Calculated properties

Formula; Symmetry; Theory; Remark; Mg2Ge–Zn2Ge mixing energy (Fm-3m endmembers as reference) [meV atom⁻¹]
Mg3Zn5Ge4; P-43m; r2SCAN; doubtful: the cell and its end members may not have kept one structure; -12.45